crystal  functional  remark  E_TS − E_IS, with the reactants adsorbed separately as the initial state [eV]
surface reaction CH₂(ads) + O(ads) → CH(ads) + OH(ads) on Mo(321)  RPBE//rev-vdW-DF2  -  1.01
surface reaction between RuOF₄* and SiH₃* giving RuOF₃* and SiH₃F* on ruthenium (0001)  optB88-vdW//rev-vdW-DF2  the same calculation in rev-vdW-DF2 missed its lab check; only an estimate, as no saddle converged; a reactant or product has no intact minimum  0.52